Simulation summary

a Ga vacancy with added 3 H near the interface of Al2O3 on GaN(0001), 0.8 Å into the GaN from interface 1, the Ga face, (0001), of GaN against Al2O3 by HSE06 (remark: one site in one model; shallow levels aren't counted; the defect moves or rebonds away from this site; includes a wider rearrangement of the stack; its depth differs with its charge) => energetically favoured charge state with E<sub>F</sub> at the top of the GaN valence band 6 e, stable defect charge state at E<sub>F</sub> = E<sub>C</sub> of GaN 0.00 e
RhCl(CO)<sub>2</sub> adsorbed on the Rh(211) surface precovered with 7.5 × 10^14 O atoms/cm², simulation cell of 1.07 nm² in the surface plane by r2SCAN+rVV10//rev-vdW-DF2 (remark: the same calculation in rev-vdW-DF2 missed its lab check on clean surfaces; the layer rearranges into a higher form than its reference, and a lower one may exist; the slab's lower magnetic state isn't used) => E<sub>ad</sub> (negative = bound) -3.30 eV
monoclinic HfO<sub>2</sub> [P2<sub>1</sub>/c, No. 14], Ba–Ta defect pair (Ba<sub>Hf</sub>–Ta<sub>Hf</sub>), charge 0, spin 1/2, about C1 symmetry, nucleus: Hf with 7 O at 1.97 to 2.45 Å, 2.27 Å from the atom with the most spin by r2SCAN on HSE06 geometries (remark: this charge is never the stable one) => N↑ − N↓ in the atom's Voronoi cell -0.012 electrons
reaction Ti(CH3)* + H* → Ti* + CH4* on Si/Ti-terminated C54-TiSi2(131) (axes a < b < c) by rev-vdW-DF2 (remark: this method puts whole depositions too far uphill) => reaction energy for separately adsorbed reactants and products 0.08 eV
amorphous SiO<sub>2</sub> with 4.1 OH/nm², reaction O-H* + O-SiH2Me* → (O)2SiHMe* + H2 (later ligand exchange; following O-H* + SiH3Me → O-SiH2Me* + H2; the grafted Si is bonded to one O of the surface), 1.45 nm² slab cell by r2SCAN+rVV10 (remark: this method missed its lab check on barriers; one patch of a glass that a learned potential made) => activation energy E<sub>a</sub> 1.30 eV, reverse activation energy from the adsorbed products 2.09 eV
an extra Ta atom in amorphous SiO2, mean over cells' lowest sites by r2SCAN+rVV10 on r2SCAN geometries (remark: not checked against measurements; a learned potential made the glass) => (+3/+2) defect level above the top of the valence band 1.19 eV, (+2/+1) defect level above the top of the valence band 2.10 eV, (+1/0) defect level above the top of the valence band 3.30 eV
post-reactive complex in the gas-phase reaction of Ni(CH<sub>2</sub>CHCH<sub>2</sub>)<sub>2</sub> with HBr to give Ni(CH<sub>2</sub>CHCH<sub>2</sub>)Br and CH<sub>3</sub>CHCH<sub>2</sub>, 2S+1 = 1 by PBE0-D3(BJ)//ωB97X-D3(BJ) (remark: not checked against measurements) => H(298 K) − ΣH(free reactants, 298 K) -127.5 kJ/mol
hydrogenated amorphous silicon, with 10% H (modelled as H12Si108), reaction Si-H + NH3 → Si-NH2 + H2 of one molecule with one Si-H bond, at one 1.5 Å bond picked as typical, with the attacked Si bonded to H at 1.50, Si at 2.33, Si at 2.35 and Si at 2.48 Å, and the leaving H to 1 Si by r2SCAN+rVV10 (remark: a learned potential made the glass; other bonds change too; some cells of the glass have a lower form; the molecule is no longer intact at the start) => zero-point contribution to the precursor-state energy (referenced to the gas-phase molecule and pristine glass) 0.13 eV
initially bare monoclinic WO3(001), after adsorbing 3.7 HCl per nm², 1.08 nm² cell by HSE06//r2SCAN+rVV10 => valence band maximum of the slab's upper half relative to vacuum -8.91 eV, E<sub>CBM</sub> − E<sub>vac</sub> for the slab's top half -6.50 eV
wurtzite GaN [P6<sub>3</sub>mc, No. 186], Be–F defect pair (Be<sub>Ga</sub>–F<sub>i</sub>), charge -1, spin 1/2, about Cs symmetry, nucleus: Ga with 4 N at 1.96 to 1.97 Å, 2.46 Å from the atom with the most spin by PBEsol on HSE06 geometries (remark: the isotropic part lacks core polarization) => ⁶⁹Ga isotropic hyperfine coupling -48.1 MHz, anisotropic part (A∥ − a<sub>iso</sub>)/2 of the ⁶⁹Ga hyperfine interaction 3.24 MHz
h-BN [P6<sub>3</sub>/mmc, No. 194], B–Si defect pair (B<sub>N</sub>–Si<sub>B</sub>), defect charge +1, lattice constants taken from experiment by r²SCAN (remark: such values missed their lab check) => average change in nitrogen 1s binding energy from its perfect-crystal value for 2 atoms 1.9 Å from the defect center (initial-state approximation) 0.86 eV, initial-state chemical shift of the nitrogen 1s binding energy for one atom 2.6 Å from the centre of the defect, referenced to the perfect lattice 2.76 eV, average change in nitrogen 1s binding energy from its perfect-crystal value for 2 atoms 2.8 Å from the defect center (initial-state approximation) 0.59 eV, initial-state chemical shift of the nitrogen 1s binding energy for one atom 3.4 Å from the centre of the defect, referenced to the perfect lattice 0.75 eV, initial-state N 1s BE shift vs. pristine bulk (one atom at 3.5 Å from the defect center, lower-valued of 2 distinct environments there) 0.73 eV, initial-state N 1s core-level binding energy shift relative to the pristine crystal, averaged over 2 atoms at 3.5 Å from the defect center (higher value of 2 inequivalent site types at that distance) 1.13 eV
bare AlSb(110) surface, reaction GaCH3(g) → GaCH3* (adsorption of a growth species), 1.61 nm² slab cell by ωB97M-V//r2SCAN+rVV10 (remark: not checked against measurements) => reaction energy for adsorption (negative if exothermic) -1.53 eV
wurtzite AlN [P6<sub>3</sub>mc, No. 186], O incorporated on the N sublattice, net spin moment: 1 μB for charge 0, 0 μB for charge -1 by r²SCAN (remark: one charge is never the lowest (negative U); one vibration describes it poorly; from an extrapolated curve; such barriers missed their lab check, and real ones can be far lower) => E<sub>b</sub> (Marcus), electron capture, q = 0 0.18 eV, Marcus barrier height for hole trapping at the defect with charge -1 1.76 eV
initially bare Cu(110), then modified (added Cl: 16.7 per nm²), recoil ejection of Cl from the surface, kick along the outward normal to the Cl atom, which has 2 Cl-Cu bonds to the surface and lies 2.61 Å below the highest atom, 0.72 nm² cell at 0 K by RPBE on r2SCAN geometries (remark: the same calculation in r2SCAN missed its lab check on differences between elements' cohesive energies) => unrelaxed binding energy of Cl (cost of removal as a neutral atom, all atoms fixed) 3.82 eV
ZnInGaO4 [R3m], Sc on Ga's site, ordered model, neutral, 1e20 defects/cm³ by r2SCAN + T-matrix and Boltzmann transport (remark: this method missed its lab check; the real, disordered material conducts heat much less well) => average defect scattering rate of 1.5 THz phonons from mass contrast alone 0.066 ns⁻¹
OH⁻-induced splitting of the Ti–O bond in a water-solvated titanium silicate cluster (Ti(OH)<sub>3</sub>-OSi(OH)<sub>3</sub>), hydrolysis reaction, 3 additional explicit waters, etchant concentration 1 mol/L by PBE0-D3(BJ)/SMD//B3LYP-D4 (remark: this method missed its lab check; the change with temperature is unreliable; the vibrations don't confirm a saddle; the metal has fewer neighbors than in many solids, so may react far more easily than its film; the metal may hold too few waters; ωB97M-V's barriers on metals are below measured ones; forms with a further bridge, which can be much lower, were left out) => log10 of the Eyring rate constant per bond (s⁻¹) at 80 °C and 1 M etchant 7.1